Calculated properties

* CsKCd2AsP (C2/m): TM (remark: doubtful: it includes the strain energy of another functional's geometry) ΔE$_{mix}$ vs. P$\bar{3}$m1 CsKCd$_2$P$_2$ and P$\bar{3}$m1 CsKCd$_2$As$_2$ 1.291 meV atom⁻¹